Simulation summary

Q: What does GFN1-xTB (tight binding) give for B3N2P [Imm2, no. 44] (+0.8% strain applied along the [100] axis) (remark: doubtful)?
A: The hole effective mass (harmonic mean over directions) is 0.473 mₑ.

Q: What does r2SCAN give for Ca3SiSe [Imma] (-2% biaxial strain in the (001) plane)?
A: The hole effective mass (harmonic mean over directions) is 0.659 mₑ, the strain energy is 3.538 meV per atom and the average in-plane stress (σ_xx + σ_yy)/2 (tensile > 0) is -0.944 GPa.